Hf₅SnSe₁₂ (space group F222) was studied in HSE06 hybrid DFT (remark: doubtful: it includes the strain energy of another functional's geometry), where its formation energy referenced to the Fdd2 phases of SnSe₂ and HfSe₂ equals 41.49 meV/atom.